Computed values

[LAK + defect scattering theory] LiAl3 [Pm-3m, #221], Li-on-Al antisite defect (LiAl) (remark: not checked against measurements): residual resistivity in the dilute limit = 3.17 μΩ cm per at.%
[r2SCAN+rVV10] uncovered (110) face of tungsten, Si atom (in C3H9Si; bonded to 3 C, and to 3 W of the surface) of reacted SiHMe3 (split into C3H9Si (on W) and H (on W)), coverage 0.88 per nm² (remark: other products may be lower): shortest bond length Si-C = 1.89 Å, longest bond length Si-C = 1.92 Å, shortest bond length Si-W (to the surface) = 2.62 Å, longest bond length Si-W (to the surface) = 2.77 Å, height above the adsorbate-free surface's top heavy atom = 2.2 Å